Crystal, Space group, Case, Theory, Remark, Result
Al3ScN4, R3m, with the lattice vectors of GaAl3N4, DFT-r2SCAN, -, elastic modulus C11 387.0 GPa; elastic modulus C12 179.1 GPa; elastic modulus C13 140.0 GPa; elastic modulus C33 487.6 GPa; elastic modulus C44 -9.35 GPa
ZrTlAg3S4, P-43m, -, PET-OMAD-S (machine-learned potential), -, elastic modulus C11 62.60 GPa; elastic modulus C12 28.91 GPa; elastic modulus C44 -0.41 GPa
β-Zr, Im-3m, -, PET-OMat-S (machine-learned potential), doubtful: the cell is unstable against strain in DFT, elastic modulus C11 58.29 GPa; elastic modulus C12 85.67 GPa; elastic modulus C44 32.18 GPa
Co4Cr3, I4/mmm, -, PET-OMat-S (machine-learned potential), doubtful: it relaxed to a cell whose proportions differ from the given one's by over 8%, elastic modulus C11 191.0 GPa; elastic modulus C12 203.2 GPa; elastic modulus C13 134.7 GPa; elastic modulus C33 232.8 GPa; elastic modulus C44 32.94 GPa
SiCl4, I-43m, -, vdW-DF2, -, elastic modulus C11 6.00 GPa; elastic modulus C12 7.16 GPa; elastic modulus C44 7.22 GPa
Hg4Au, I4/mmm, with the lattice vectors of AuAg4, PET-MAD-S 1.6 (machine-learned potential), -, elastic modulus C11 178.0 GPa; elastic modulus C12 185.4 GPa; elastic modulus C13 169.7 GPa; elastic modulus C33 179.7 GPa; elastic modulus C44 -8.06 GPa
Au3Si, Pm-3m, -, MACE-MPA-0 (machine-learned potential), -, elastic modulus C11 116.1 GPa; elastic modulus C12 113.2 GPa; elastic modulus C44 -9.92 GPa
Ag2HgSiO4, I-4, -, MACE-MPA-0 (machine-learned potential), -, elastic modulus C11 101.9 GPa; elastic modulus C12 113.5 GPa; elastic modulus C13 58.49 GPa; elastic modulus C33 98.69 GPa; elastic modulus C44 -7.51 GPa
VCs3Te4, I-43m, -, PET-OMAD-S (machine-learned potential), -, elastic modulus C11 25.61 GPa; elastic modulus C12 2.90 GPa; elastic modulus C44 -4.76 GPa
Sn2GeSiO8, I-4, -, rigid-ion Morse (force field), -, elastic modulus C11 297.2 GPa; elastic modulus C12 320.6 GPa; elastic modulus C13 83.31 GPa; elastic modulus C33 161.2 GPa; elastic modulus C44 30.87 GPa
RbCl3, R-3m, on the lattice of KCl3, PET-OMAD-S (machine-learned potential), -, elastic modulus C11 16.97 GPa; elastic modulus C12 19.34 GPa; elastic modulus C13 16.45 GPa; elastic modulus C33 20.89 GPa; elastic modulus C44 -3.63 GPa
Mg3TiZr2, P4/mmm, -, SevenNet-l3i5 (machine-learned potential), doubtful: it relaxed to a cell whose proportions differ from the given one's by over 8%, elastic modulus C11 72.13 GPa; elastic modulus C12 84.01 GPa; elastic modulus C13 67.82 GPa; elastic modulus C33 90.57 GPa; elastic modulus C44 48.63 GPa